Q: What does rev-vdW-DF2//r2SCAN+rVV10 give for the etch step *SbH2 + *SbH → *Sb + SbH3(g) (SbH3 forming from SbH2 and a neighbouring SbH; once the site has reacted with 3 HBr) on pristine GaSb(110) (1.58 nm² cell) (remark: not checked against measurements; other bonds change too; the initial surface may have a lower form)?
A: The energy change on reaction to the separated products is 1.41 eV, the reaction energy (to the separated products, at the best site found) is 0.60 eV and the reaction energy to the adsorbed products, before desorption is 0.90 eV.

Task: estimate the HSE06-D3(BJ)//r2SCAN+rVV10 result for the reaction N-H* + Mg(EtCp)2 → N-Mg(EtCp)* + EtCpH (first ligand exchange) on β-Si₃N₄(0001) with NH₂ at 6.0 × 10¹⁴ cm⁻² and NH at 6.0 × 10¹⁴ cm⁻² (1.50 nm² cell) (remark: not checked against measurements).
Answer: overall reaction energy ΔE (isolated reactants → isolated products) -0.10 eV, energy of the separated products relative to the separated reactants for the best site identified -0.56 eV and E(adsorbed products before desorption) − E(separated reactants) -0.07 eV

Q: What does RPBE//rev-vdW-DF2 give for the reaction Al(acac)Cl2* → AlCl2* + acac* on Al/Cu-terminated η2-CuAl(001) (axes b < c < a) (acac: acetylacetonate) (remark: this method puts whole depositions too far uphill)?
A: The ΔrE for separately adsorbed species is 0.41 eV.

Task: estimate the rev-vdW-DF2//r2SCAN+rVV10 result for the etch step F(g) → F (on its neighbour Si), with the surface's Si-Si parted (the first reaction of F• near the C-Si back bond of (*Si)2CF2; once the site has reacted with 1 F2; C in place of the reacting Si atom) on (2×1)-reconstructed Si(100) carrying one F on every dimer atom (1.18 nm² cell) (remark: not checked against measurements; the path was followed in a higher electronic state).
Answer: reaction energy from the separated reactants to the product -3.50 eV

Task: estimate the RPBE//rev-vdW-DF2 result for the surface reaction SiI₃OH_ads → SiI₃_ads + OH_ads on Mo₅Si₃(110), Si termination (remark: not checked against measurements; an adsorbed state has a lower form, perhaps behind a barrier).
Answer: ΔrE for separately adsorbed species -0.32 eV

Task: estimate the RPBE//rev-vdW-DF2 result for SiH₃SiH₂SiH₂* → SiH₂SiH₂* + SiH₃* on the Mo/Si-terminated tetragonal MoSi₂(110) surface (remark: not checked against measurements; a bond is so stretched that an adsorbate may be little more than its pieces).
Answer: ΔrE for separately adsorbed species 0.08 eV

Q: What does rev-vdW-DF2 on r2SCAN+rVV10 geometries give for the reaction Si-H + HCl → Si-Cl + H2 of one molecule with one Si-H bond in Si-rich hydrogenated amorphous silicon nitride (a-SiN:H, 13 at.% H, Si₅₂N₅₆H₁₆ supercell) (lowest found in a search over such bonds) (remark: the same calculation in r2SCAN+rVV10 missed its lab check on reaction energies; the glass is a bond-switching model)?
A: The E(reacted glass) + E(gas-phase by-product) − E(pristine glass) − E(gas-phase reactant) is -1.27 eV.

Q: What does r2SCAN+rVV10 give for the reaction Si-N + CH3OH → Si-OCH3 + H-N of one molecule with one Si-N bond in amorphous SiBCN with 8 at.% H (Si₂₈B₂₄N₅₄C₈H₁₀ model) (mean over 3 typical bonds) (remark: this method missed its lab check on reaction energies; the glass is a bond-switching model; this glass's gap and easiest reactions may be those of defects; many such bonds gave no path; at some sites the attacked bond doesn't fully break)?
A: The energy of the product minus that of the free molecule plus the empty glass is 1.62 eV.

Q: What does RPBE//rev-vdW-DF2 give for the surface reaction CH₄_ads → CH₃_ads + H_ads on RuAl(110), Al/Ru termination (remark: not checked against measurements)?
A: The ΔrE for separately adsorbed species is 0.13 eV.

Task: estimate the RPBE//rev-vdW-DF2 result for dissociation of adsorbed SiH₃Cl into SiH₂Cl* and H* on Si-terminated WSi₂(112) (tetragonal phase) bearing 4.8 CH₃ per nm² (1.24 nm² cell) (remark: not checked against measurements; the surface itself rearranges; the layer rearranges into a higher form than its reference, and a lower one may exist).
Answer: ΔrE for separately adsorbed species 0.64 eV

Q: What does r2SCAN on r2SCAN+rVV10 geometries give for the reaction Ta-O + HBr → Ta-Br + H-O of one molecule with one Ta-O bond in amorphous-phase Ta₂O₅ (at one 1.81 Å bond picked as typical, with the attacked Ta bonded to 5 O, and the leaving O to 2 Ta at an angle of 141° to the bond) (remark: the same calculation in r2SCAN+rVV10 missed its lab check on reaction energies; a learned potential made the glass; other bonds change too; the search is unsure in glasses with a metal; the molecule splits at another bond first; the attacked bond doesn't fully break; the search may have missed a lower form)?
A: The energy of the product minus that of the free molecule plus the empty glass is 1.68 eV.

Task: estimate the r2SCAN+rVV10//rev-vdW-DF2 result for the reaction Sc(N(CH3)2)3* → Sc(CH3NCH2)(N(CH3)2)2* + H* on Sc/Si-terminated ScSi(010) (axes c < a < b) (remark: this method puts whole depositions too far uphill).
Answer: ΔrE for separately adsorbed species -0.61 eV